Simulation summary

1. WMoN2 (P63/mmc), +3% uniaxial strain along [1-100]: GGA-PBEsol (remark: doubtful) E_strained − E_unstrained 13.05 meV per atom
2. AlGa2N3 (Cc), -1.5% uniaxial strain along [100], other dimensions held: PET-OMat-S (machine-learned potential) E_strained − E_unstrained 2.890 meV per atom, uniaxial stress (tension positive) -5.476 GPa
3. Mo5Cr2 (Fmmm), +1% biaxial strain in the (001) plane: MACE-MPA-0 (machine-learned potential) E_strained − E_unstrained 4.055 meV per atom, ⟨σ_∥⟩ (tension positive) 4.331 GPa
4. CoPtNi (P3m1), +1.5% uniaxial strain along [11-20]: SevenNet-l3i5 (machine-learned potential) E_strained − E_unstrained 1.252 meV per atom, uniaxial stress (tension positive) 1.950 GPa
5. PbSnSSe (Pmm2), -2.25% biaxial strain in the (001) plane: optB86b-vdW E_strained − E_unstrained 8.782 meV per atom, ⟨σ_∥⟩ (tension positive) -2.286 GPa
6. TiSnPt2S8 (C2/m), +2.4% biaxial strain in the (001) plane: MACE-MPA-0 (machine-learned potential) E_strained − E_unstrained 5.733 meV per atom, ⟨σ_∥⟩ (tension positive) 1.716 GPa
7. Cd2STe (P3m1), +1.5% biaxial strain in the (0001) plane: Stillinger-Weber (force field) E_strained − E_unstrained 3.823 meV per atom, ⟨σ_∥⟩ (tension positive) 1.401 GPa
8. Nd2Ir2O7 (neodymium iridate) (Fd-3m), +4.5% biaxial strain in the (001) plane, other dimensions held: SevenNet-l3i5 (machine-learned potential) E_strained − E_unstrained 63.96 meV per atom, ⟨σ_∥⟩ (tension positive) 16.24 GPa
9. corundum-type Mg4Ta2O9 (P-3c1), -1.5% biaxial strain in the (11-20) plane: GGA-PBEsol E_strained − E_unstrained 4.931 meV per atom, ⟨σ_∥⟩ (tension positive) -4.528 GPa
10. Ag7Cd (Cmmm), -1% biaxial strain in the (010) plane: DFT-LDA (remark: doubtful) E_strained − E_unstrained 1.210 meV per atom
11. galena (PbS) (Fm-3m), -1.2% uniaxial strain along [001]: GGA-PBEsol E_strained − E_unstrained 1.773 meV per atom, uniaxial stress (tension positive) -1.885 GPa
12. zincblende cadmium telluride, +0.5% uniaxial strain along [001]: Stillinger-Weber (force field) E_strained − E_unstrained 0.087 meV per atom, uniaxial stress (tension positive) 0.162 GPa
13. LiAuS (Fddd), +3% biaxial strain in the (100) plane: DFT-LDA E_strained − E_unstrained 5.707 meV per atom, ⟨σ_∥⟩ (tension positive) 1.729 GPa
14. CaTiMoO6 (P312), +2% uniaxial strain along [0001]: GGA-PBE E_strained − E_unstrained 1.400 meV per atom, uniaxial stress (tension positive) 1.730 GPa
15. NiAg (R-3m), +0.5% uniaxial strain along [0001]: SevenNet-l3i5 (machine-learned potential) E_strained − E_unstrained 0.185 meV per atom, uniaxial stress (tension positive) 0.795 GPa
16. Hg5Se2Te3 (R3m), +3% biaxial strain in the (001) plane, other dimensions held: SevenNet-l3i5 (machine-learned potential) E_strained − E_unstrained 15.83 meV per atom, ⟨σ_∥⟩ (tension positive) 2.289 GPa